Eliashberg theory (on r2SCAN's linear response, with PBEsol's spin-orbit correction) gives SrAu2Al2 (P4/nmm) a λ⟨ω²⟩ (r2SCAN, with any SOC correction) of 140 meV² and a logarithmic average phonon frequency ω_log in r2SCAN, including any spin-orbit correction of 9.1 meV. Eliashberg theory (on r2SCAN's linear response, with PBEsol's spin-orbit correction) predicts that Sc₅Ir₃ (#193) has a λ⟨ω²⟩ (r2SCAN, with any SOC correction) of 131 meV² and an ωln of 9.7 meV.